Simulation summary

[r2SCAN+rVV10] scheelite-type silver(I) periodate: density = 5.99 g cm⁻³, formation energy ΔE_cp relative to the most competing phases = 142 meV/atom, E_coh = 2.85 eV atom⁻¹; vs lab value: density = 5.57 g/cm³
[r²SCAN] silicane (SiH) (space group P-3m1): density = 1.39 g cm⁻³, formation energy ΔE_cp relative to the most competing phases = 38 meV/atom, E_coh = 3.47 eV atom⁻¹